Cu<sub>2</sub>NiMoO<sub>6</sub> (copper nickel molybdenum oxide) (R3, no. 146) was studied in PBEsol, where its E<sub>form</sub> equals -1.12 eV/atom.

the Ti-Sn compound Ti<sub>3</sub>Sn (Pm-3m, no. 221) (-2.4% biaxial strain in the (110) plane) was studied in WC, where its density of electronic states g(E) within roughly 0.2 eV on either side of the Fermi level equals 1.472 states/eV per atom.